Calculated properties

| Crystal | Symmetry | System | Theory | Result | expt. |
|---|---|---|---|---|---|
| TaW | No. 65 | [010] axis strained uniaxially by +3% | DFT-PBE | V/N 17.2 Å³ per atom | - |
| MgCdTe2 | No. 160 | - | DFT-PBEsol | calculated direct band gap 1.276 eV | - |
| In5GaP6 | P3m1 | -1.5% uniaxial strain along [0001] | SCAN | m_h* (harmonic average over directions) 0.187 m_e | - |
| rock-salt PbTe | No. 225 | - | DFT-HSE06 | calculated direct band gap 1.096 eV | smallest direct gap = 0.32 eV (rocksalt, 300 K) |
| HfZrO4 | P21/m | -0.5% uniaxial strain along [100] | DFT-PBEsol | calculated direct band gap 4.267 eV | - |
| Cu3PSb | No. 187 | - | DFT-PBEsol | formation energy from the elements 0.20 eV/atom | - |
| PtCoSi4 | No. 166 | - | PET-OMat-S (machine-learned potential) | min. optical phonon freq. at Γ (imag. as negative) 81.60 cm-1 | - |
| Pt4SiGe3 | No. 6 | biaxially strained by +0.5% in the (100) plane | DFT-r2SCAN | N(E) within ~0.2 eV of E_F 0.229 states/eV per atom | - |
| SnO | - | 2D sheet | MS2 | ionization potential 5.76 eV | - |
| PtPdIr2Si4 | No. 6 | - | DFT-r2SCAN | electronic DOS g(E_F) 0.132 states/eV per atom | - |
| Sn2Si4C3Ge3 | No. 156 | - | DFT-r2SCAN | N(E) within ~0.4 eV of E_F 0.079 states/eV per atom | - |
| HfGe2SiO8 | No. 143 | biaxially strained by +1.2% in the (0001) plane | DFT-PBE | lattice strain perpendicular to the (0001) planes -0.353 % | - |